Simulation summary

crystal & space group & case & functional & remark & result \\
\hline
La$_5$Ge$_2$Te$_2$ & Cmce, orthorhombic & neutral missing Te atom, Te-rich growth conditions & r²SCAN+rVV10 & - & defect formation energy 4.67 eV \\
In$_{10}$Ga$_4$Se$_{21}$ & P31c, trigonal & - & r²SCAN+rVV10 & - & exfoliation energy (E$_{exf}$) 16.3 meV Å⁻² \\
Cu$_6$Ge & R-3m, rhombohedral & (11-23) surface & r²SCAN & - & surface energy 1.48 J m-2 \\
LaCeN3 & Cmcm & - & r²SCAN & - & formation enthalpy -1.38 eV/atom \\
M-type LuTaO4 & C2/c & - & r²SCAN & - & bulk modulus B$_0$ 174 GPa \\
YbNiSn & Pnma, orthorhombic & (101) surface, spin polarisation off & r²SCAN & - & surface energy 1.00 J m-2 \\
Sn$_3$V$_4$O$_{16}$ & C2/m, monoclinic & gap: HSE06, wavelength: 589, thickness: 500 & r²SCAN with independent particles and HSE06's gap, at 589 nm & - & refractive index at 589 nm (for photon energies below the direct gap) 2.05; double refraction at 589 nm (if that is longer than the direct-gap wavelength) 0.078 \\
Sr$_{29}$La$_2$O$_{32}$ & C2/m, monoclinic & (110) surface & r²SCAN & may be polar & surface energy 0.81 J m-2 \\